First-principles data

Calculations on Pu2Ni2Sn (space group P4/mbm) with DFT-r2SCAN yield a volume per atom of 19.8 A^3/atom.
Calculations on C10H8N2O5 (space group Ima2) with DFT-HSE06 yield a calculated energy band gap of 2.10 eV.